DFT results

| compound | symmetry | case | functional | enthalpy of formation [eV/atom] | measured |
|---|---|---|---|---|---|
| ThRh₂ intermetallic | P6₃/mmc | - | DFT-PBEsol | -0.77 | - |
| aluminum antimonide AlSb | - | - | SCAN | -0.21 | formation enthalpy = -12.034 kcal/mol (298 K) |
| ordered ZnS₀.₂Se₀.₄Te₀.₄ | R3m | - | DFT-PBEsol | -0.55 | - |
| ordered InSe₀.₇₅S₀.₂₅ | Cm | two-dimensional (2D) nanosheet, thickness 1 layer | PET-OMAD-S+D3(BJ) (machine-learned potential) | -0.36 | - |